First-principles data

An O atom (bonded to 1 In, 2 Ga and 1 Zn; to 1 In, 1 Ga and 1 Zn without the defect; 2.60 Å from the defect) at an O vacancy holding one H (charge +1; as H on metal; the missing O was bonded to 3 Ga; nearest metals Ga at 1.6 Å, Ga at 2.1 Å, Ga at 2.7 Å, Ga at 2.8 Å and In at 3.3 Å) in amorphous InGaZnO4 cooled from the melt at 3 K/ps was studied in HSE06 on r²SCAN geometries (remark: such values missed their lab check; a learned potential made the glass; includes a lasting rearrangement of the glass), where its C_Q(¹⁷O) equals 4.07 MHz.